Formula; Space group; Case; Functional; Result
In2Ga5P5Sb2; R3m, No. 160; under 1 GPa pressure; PBEsol+D3(BJ); calculated band gap 0.00 eV
Fe4Co2PdNi; P4mm; +2% uniaxial strain along [110]; GGA-PBEsol; "density of states within about 0.2 eV of the Fermi level 0.981 states/eV per atom; spin polarisation near the Fermi level -70.24 %; largest spin moment on one atom 2.838 μB"